Calculated properties

Calculations on an F atom (in F5W; bonded to W, and to Hf of the surface; F-W 1.98 Å, F-surface Hf 2.17 Å) of the adsorbed product of the step WF6 → WF5* + F* on bare monoclinic-phase HfO2 (-111) substrate (areal coverage of 0.76 per square nanometer) with r²SCAN on r²SCAN+rVV10 geometries (remark: the product may have lower forms) yield an initial-state Bader charge of F (no core hole) of -0.68 e, a QTAIM charge of F in the presence of the core hole, including the hole's charge of 0.00 e and an adsorbate Bader electron gain in the core-hole state (overstates charge transfer) of 0.28.

With r²SCAN on r²SCAN+rVV10 geometries, we obtain for an F atom (in a molecule with no bond to the surface; bonded to Cl) of intact adsorbed ClF3 on α-cristobalite SiO2(101) with 2.4 OSiMe3 and 2.4 OH per nm² (coverage 0.61 per nm²) (remark: one of several forms of this termination; at best metastable, as a reacted form is lower) an initial-state Bader charge of F (no core hole) of -0.40 e.

Calculations on an F atom (bonded to Al of the surface) of reacted CF2 (split into CF (on Al and O) and F (on Al)) on a-Al2O3 (7.2 F/nm²) (areal coverage of 0.90 per square nanometer) with r²SCAN on r²SCAN+rVV10 geometries (remark: one small patch, and a learned potential made the glass; the surface is metastable, as it has a lower form; other products may be lower) yield an initial-state Bader charge of F (no core hole) of -0.85 e, a QTAIM charge of F in the presence of the core hole, including the hole's charge of 0.00 e and an adsorbate Bader electron gain in the core-hole state (overstates charge transfer) of 0.17.

With r²SCAN on r²SCAN+rVV10 geometries, we obtain for an F atom (bonded to La of the surface; accepting 3 H bonds from O) of reacted HF (split into F (on La) and H (on O)) on hydroxylated (0001) surface of hexagonal La2O3 with 10.0 OH groups per nm² (areal coverage of 0.83 per square nanometer) (remark: one of several forms of this termination; the surface is metastable, as it has a lower form; other products may be lower) an initial-state Bader charge of F (no core hole) of -0.82 e.

With r²SCAN on r²SCAN+rVV10 geometries, we obtain for a surface F atom (bonded to Si of the adsorbate; accepting an H bond from N; 0.7 Å above the adsorbate-free surface's top heavy atom) beside reacted SiMe3Cl (split into C3H9FSi (with F from the slab, with no bond to the surface) and Cl (on Ga)) on GaN(10-10), with one F on each top Ga and one H on each top N (areal coverage of 1.01 per square nanometer) (remark: other products may be lower) an initial-state Bader charge of F (no core hole) of -0.87 e and a QTAIM charge of F in the presence of the core hole, including the hole's charge of -0.05 e.

Calculations on diffusion of interstitial fluorine in Ti2CN (space group I4_1/amd) (F substituting for N and displacing it when at rest, top saddle along the 3D diffusion path, F bonded to 3 Ti, 2 N and 2 C, host N shifted off ideal lattice positions) with r2SCAN meta-GGA yield a QTAIM atomic charge q(F) of -0.79 e and a F Bader volume of 7.8 Å³.

With r²SCAN on r²SCAN+rVV10 geometries, we obtain for an F atom (bonded to Mo; F-Mo 1.85 Å) of intact adsorbed MoF6 on bare Al(111) (coverage 0.91 per nm²) (remark: at best metastable, as a reacted form is lower) an initial-state Bader charge of F (no core hole) of -0.59 e, a QTAIM charge of F in the presence of the core hole, including the hole's charge of 0.02 e and an adsorbate Bader electron gain in the core-hole state (overstates charge transfer) of 0.84.

With r²SCAN on r²SCAN+rVV10 geometries, we obtain for an F atom (bonded to Ti of the surface) of the adsorbed product of the step WF6 → WF5* + F* on bare TiN(100) (coverage 0.86 per nm²) (remark: the program warned about the relaxation's electronic state; the product may have lower forms) an initial-state Bader charge of F (no core hole) of -0.65 e, a QTAIM charge of F in the presence of the core hole, including the hole's charge of 0.01 e and an adsorbate Bader electron gain in the core-hole state (overstates charge transfer) of 0.44.

Calculations on an F atom (bonded to Si; one of 2 alike) of intact adsorbed SiF2 on H/Ru(0001) (1 ML, fcc hollow) (areal coverage of 0.99 per square nanometer) with r²SCAN on r²SCAN+rVV10 geometries (remark: a bond of the surface opens) yield an initial-state Bader charge of F (no core hole) of -0.84 e, a QTAIM charge of F in the presence of the core hole, including the hole's charge of -0.05 e, an adsorbate Bader electron gain in the core-hole state (overstates charge transfer) of 0.69 and a CLS_max − CLS_min for F 1s over like atoms (initial state) of 0.15 eV.

Calculations on an F atom (in F3S, which has no bond to the surface; bonded to S; F-S 1.57 Å; one of 2 alike) of reacted SF6 (split into F3S (with no bond to the surface), F (on In), F (on As) and F (on Ga)) on bare In0.5Ga0.5As(110) surface (areal coverage of 0.69 per square nanometer) with r²SCAN on r²SCAN+rVV10 geometries (remark: the alloy is an ordered stand-in; other products may be lower; less sure, as electrons probably drifted into a level that the hole pulls down; a charge-transfer final state, so the main line may lie higher) yield a QTAIM charge of F in the presence of the core hole, including the hole's charge of 0.04 e and an adsorbate Bader electron gain in the core-hole state (overstates charge transfer) of 0.41.

Calculations on one additional F atom incorporated in an amorphous Ta50Si20N30 matrix (in one cell, at the highest saddle of the easiest endless path, with nearby atoms Ta 2.02, Si 2.27, Ta 2.36, Ta 2.50 Å away) with r2SCAN meta-GGA (remark: a learned potential made the glass) yield a Bader charge Q_B of fluorine of -0.86 e, an approximate volume change per added F atom of 11.1 Å³ and a Δr_max over all host atoms (found for Ta) of 0.51 angstrom.

Calculations on an F atom (bonded to Ge of the surface; F-surface Ge 1.76 Å) of reacted SF4 (split into F2S (on Ge) and 2 × F (on Ge)) on bare Ge(100), with buckled dimers (p(2×2)) (coverage 0.78 per nm²) with r²SCAN on r²SCAN+rVV10 geometries (remark: other products may be lower) yield an initial-state Bader charge of F (no core hole) of -0.72 e, a QTAIM charge of F in the presence of the core hole, including the hole's charge of 0.00 e and an adsorbate Bader electron gain in the core-hole state (overstates charge transfer) of 0.24.

With r2SCAN meta-GGA, we obtain for a nearest-neighbor Na(Mg)–F(O) pair in MgO (space group Fm-3m) (charge 0, atom: F with 5 Mg at 2.09 to 2.22 Å and 1 Na at 2.22 Å, part of the defect) a ground-state partial charge on fluorine from Bader analysis of -0.93 e.

With r2SCAN meta-GGA, we obtain for an extra F atom in amorphous W36Si14N50 (in one cell, at the highest saddle of the easiest endless path, with nearby atoms Si 1.92, W 2.13, N 2.16 Å away) (remark: a learned potential made the glass) a Bader charge Q_B of fluorine of -0.81 e, an approximate volume change per added F atom of 7.4 Å³, a shift in the cell's net magnetic moment on F addition of 0.07 μ_B and a Δr_max over all host atoms (found for N) of 0.56 angstrom.

Calculations on an F atom (bonded to C; one of 6 alike) of intact adsorbed hexafluoroacetylacetone (enol) on hydroxyl-covered wurtzite-type ZnO(0001) bearing 5.6 bridge-bonded OH groups per square nanometer (areal coverage of 0.92 per square nanometer) with r²SCAN on r²SCAN+rVV10 geometries (remark: the slab has an unscreened polarization field; a bond of the surface opens) yield an initial-state Bader charge of F (no core hole) of -0.68 e, a QTAIM charge of F in the presence of the core hole, including the hole's charge of 0.06 e, an adsorbate Bader electron gain in the core-hole state (overstates charge transfer) of 0.12 and a CLS_max − CLS_min for F 1s over like atoms (initial state) of 0.22 eV.

Calculations on an F atom (in F5Mo; bonded to Mo; F-Mo 1.85 Å; one of 2 alike) of reacted MoF6 (split into F5Mo (on O and W) and F (on W)) on W(110), with half a layer of O in threefold hollows (2×1) (coverage 0.88 per nm²) with r²SCAN on r²SCAN+rVV10 geometries (remark: other products may be lower) yield an initial-state Bader charge of F (no core hole) of -0.57 e, a QTAIM charge of F in the presence of the core hole, including the hole's charge of 0.03 e and an adsorbate Bader electron gain in the core-hole state (overstates charge transfer) of 0.83.